Calculated properties

| Crystal | System | Functional | Result |
|---|---|---|---|
| first transition state in the aqueous oxidation of the Si-H bond of Si(OH)3-H by H2O2 with NH3 | 3 further explicit waters, etchant at 1 mol/L, its parts already together, multistep oxidation; at this point: Si-O forms | ωB97M-V/SMD//B3LYP-D4 | Si–H(leaving group) Wiberg bond index 0.81; IAO atomic charge at the Si centre 1.67 e; leaving-hydrogen IAO charge -0.25 e; WBI(Si–O, forming) 0.16 |
| first transition state in the aqueous oxidation of the Si-H bond of Si(SiH3)2(OH)-H (a cluster model of silicon) by H2O2 with NH3 | 3 further explicit waters, etchant at 1 mol/L, its parts already together, multistep oxidation; at this point: Si-O forms and H transfer | ωB97M-V/SMD//B3LYP-D4 | Si–H(leaving group) Wiberg bond index 0.90; IAO atomic charge at the Si centre 0.69 e; leaving-hydrogen IAO charge -0.17 e; WBI(Si–O, forming) 0.10 |
| intermediate in the aqueous cleavage of the Si-H bond of Si(OSiH3)2(SiH3)-H (a cluster model of silicon's native oxide) by water (helped by NH3) | 3 further explicit waters, etchant at 1 mol/L, associative path; at this point: adduct | ωB97M-V/SMD//B3LYP-D4 | Si–H(leaving group) Wiberg bond index 0.81; IAO atomic charge at the Si centre 1.22 e; leaving-hydrogen IAO charge -0.23 e |
| intermediate in the aqueous oxidation of the Si-H bond of SiH(SiH3)2-H (a cluster model of silicon) by H2O2 | 1 further explicit water, etchant at 1 mol/L, multistep oxidation; at this point: adduct | ωB97M-V/SMD//B3LYP-D4 | Si–H(leaving group) Wiberg bond index 0.90; IAO atomic charge at the Si centre 0.34 e; leaving-hydrogen IAO charge -0.15 e; WBI of the newly formed Si–O bond 0.26 |
| second intermediate in the aqueous cleavage of the Si-H bond of Si(OSiH3)(SiH3)2-H (a cluster model of silicon's native oxide) by HF with H3O⁺ | 3 further explicit waters, etchant at 1 mol/L, its parts already together, associative path; at this point: adduct | ωB97M-V/SMD//B3LYP-D4 | Si–H(leaving group) Wiberg bond index 0.92; IAO atomic charge at the Si centre 0.67 e; leaving-hydrogen IAO charge -0.15 e; WBI of the newly formed Si–F bond 0.27 |